{"compound": "Ca3La3AlBi2", "space_group": "P-62m", "method": "r2SCAN", "enthalpy of formation [eV atom⁻¹]": -0.6}
{"compound": "cubic Ti3Mo", "space_group": "Fm-3m, No. 225", "method": "PBE", "enthalpy of formation [eV atom⁻¹]": 0.0}
{"compound": "tetragonal CuMnWO6", "space_group": "P-421m, No. 113", "method": "r2SCAN", "enthalpy of formation [eV atom⁻¹]": -1.8}
{"compound": "hexagonal Ba3TaTe5", "space_group": "P-62m, No. 189", "method": "r2SCAN+rVV10", "enthalpy of formation [eV atom⁻¹]": -1.4}